Computed values

We ran LDA on EuAgBi (space group P6_3/mmc, no. 194) ((0001) in-plane biaxial strain of +3%) (remark: doubtful) and found that its density of states within about 0.2 eV of the Fermi level is 0.581 states/eV per atom and its spin polarisation near the Fermi level is 72.83 %.